DFT results

r2SCAN+rVV10 on r2SCAN geometries predicts that cleavage on the (111) plane of ZnSe (space group F-43m) (with a stepped cut in a cell of 8.02 × 8.02 Å at 60°) (remark: not checked against measurements; may depend on the slab's thickness) has a relaxed work of separation (both faces together, for the lowest structure found in r2SCAN) of 1.447 J/m².